{"formula": "NiFeB2", "sg": "Pmc21", "xc": "r2SCAN", "largest atom-resolved magnetic moment [Bohr magnetons]": 1.82, "μ0M [T]": 0.00, "unsigned degree of spin polarisation at EF [%]": 0.00, "FM stabilisation energy against the most favourable competing order [meV per magnetic atom]": -23}
{"formula": "Sc2PbO2", "sg": "I4/mmm", "xc": "r2SCAN", "bulk modulus [GPa]": 75}
{"formula": "lead lutetium tantalate", "sg": "R3", "xc": "r2SCAN", "volume per atom [Å3/atom]": 14.3}
{"formula": "OsSc6Te2", "sg": "P-62m", "xc": "r2SCAN+rVV10", "Drude plasma energy (maximum over directions) [eV]": 2.01, "ωp,max/ωp,mid": 1.3}